(0 1 0)-oriented NbW surface [Cmme], 9.1 Å film by PBE -> work function φ 4.78 eV
SnCu, (10-10)-oriented film, about 11 Å thick by PBEsol -> work function φ 4.41 eV